DFT results

substitutional N at the O site in amorphous InGaZnO<sub>4</sub> quenched at 3 K/ps, E<sub>F</sub> at the CB minimum, chemical potentials set to half the N<sub>2</sub> and O<sub>2</sub> energies, oxygen site previously 1.87 Å from Ga, 2.06 Å from Zn and 2.12 Å from In by DD-PBE0 (remark: a learned potential made the glass; not checked against measurements, and a related check on crystals missed; a single hole may be bound too weakly; one site in one model) -> defect formation energy, q = 0 4.53 eV
gas-phase dissociative electron attachment e⁻ + MoCl(OMe) → MoCl⁻ + OCH3 by ωB97M-V//ωB97X-D3(BJ) (remark: not checked against measurements; a ground state's spin is unsure) -> reaction threshold energy from thermochemistry at 0 K 2.38 eV
alpha-quartz SiO<sub>2</sub> (#154), S on the O site (S<sub>O</sub>) by G0W0@r2SCAN + r2SCAN relaxation energies (remark: the host's gap may be too narrow; the carriers probably lie mostly on the host's atoms; not converged with the cell's size; not checked against measurements) -> transition level ε(1+/0) measured from the VBM 2.55 eV
isolated neutral Fe–Fe atom pair, lowest electronic state found, relative to the separated-atom limit by scalar-relativistic MP2 (remark: not checked against measurements) -> pair interaction energy at an interatomic distance of 0.6 Å 559.4 eV, pair interaction energy at an interatomic distance of 0.7 Å 300.6 eV, pair interaction energy at an interatomic distance of 0.8 Å 169.1 eV, pair interaction energy at an interatomic distance of 0.9 Å 95.52 eV
exchange reaction Ga(CH<sub>3</sub>)<sub>3</sub>(g) + TiCl<sub>4</sub>(g) → Ga(CH<sub>3</sub>)<sub>2</sub>Cl(g) + Ti(CH<sub>3</sub>)Cl<sub>3</sub>(g) by ωB97M-V//ωB97X-D3(BJ) (remark: not checked against measurements; a lower saddle may exist) -> ΔH<sub>TS</sub> (298 K, singlet, step 1 of 2, vs. separated reactants) 6.7 kJ mol⁻¹
adsorbed Co monomer on Cu(100) stretched biaxially by 3% by r2SCAN+rVV10 -> energy change upon incorporation by exchange with a surface atom -0.206 eV
(2×1)-reconstructed Si(100) surface with each dimer capped by one NH<sub>2</sub> and one H and all NH<sub>2</sub> on the same side of the row, band of the wag of NH2 bonded to Si (mixed with the Si-N stretch of NH2 bonded to Si; 4 modes per cell), cell area 1.2 nm² by r2SCAN+rVV10 -> intensity-weighted average harmonic wavenumber 528 cm-1, harmonic frequency of the deuterated isotopologue (D replacing H) 428 cm-1
clean (110) facet of Mo, reaction Ta(NMe2)5 → Ta(NMe2)4* + NMe2* (Ta(NMe2)5 = pentakis(dimethylamido)tantalum), 1.12 nm² supercell by r2SCAN+rVV10 (remark: this method missed its lab check on barriers; the saddle covers only part of the step) -> transition-state energy referenced to the reactants at infinite separation -1.21 eV
clean (0001) facet of Ru, reaction Hf(NMe2)4 → C8H23HfN4* + H* (by C-H scission; Hf(NMe2)4 = tetrakis(dimethylamido)hafnium) at a full inhibitor layer of hexanethiol (bound by HexSH → C6H13S* + ½ H2; 5.7 per nm²), 1.57 nm² supercell by optB88-vdW//r2SCAN+rVV10 (remark: not checked against measurements; from a constrained structure, not a true saddle) -> transition-state energy referenced to the reactants at infinite separation 7.09 eV, ΔE‡ (from the adsorbed state) 7.76 eV, E<sub>TS</sub>(inhibited) − E<sub>TS</sub>(uninhibited), each at its best site 9.81 eV
Ru at the coincidence interface of Cu(111) with N-terminated WC-type TaN(0001), substituting on the most compressed Cu site, one solute atom per 0.66 nm², matched at 4:3 surface cells, rotated by 30°, TaN strained by -0.6% and -0.6% by DFT (r2SCAN) (remark: not checked against measurements; an idealized interface, with no sites tried inside the TaN) -> segregation energy relative to a substitutional site in bulk Cu (negative = favorable segregation) 0.52 eV
gas-phase bond cleavage in SiHF<sub>2</sub>Cl⁻ yielding SiHF<sub>2</sub> + Cl⁻ by ωB97M-V//ωB97X-D3(BJ) (remark: not checked against measurements; the ion is at best metastable) -> ΔE<sub>diss</sub>(0 K) 1.29 eV
amorphous 2:1:1 indium-gallium-zinc oxide, O atom (bonded to 2 In, 1 Ga and 1 Zn; 2.78 Å from the defect) at an O vacancy (charge 0; the missing O was bonded to 1 In, 1 Ga and 1 Zn; nearest metals Ga at 1.5 Å, In at 1.9 Å, Zn at 2.5 Å, Ga at 3.4 Å and Zn at 3.5 Å) by HSE06 on r2SCAN geometries (remark: such values missed their lab check; a learned potential made the glass; the sign means little, as η is near 1) -> oxygen-17 quadrupolar coupling C_Q 2.58 MHz